{"compound": "the reaction MoCp2Cl2* → MoCp2Cl* + Cl* on Mo(110) precovered with 11.4 H per nm²", "system": "1.75 nm² cell", "method": "r2SCAN+rVV10//rev-vdW-DF2", "remark": "the same calculation in rev-vdW-DF2 missed its lab check on clean surfaces' barriers; any barrier to entering the layer is left out; the top lies below the separated reactants or products", "transition-state energy referenced to the vapor-phase reactant [eV]": -2.61}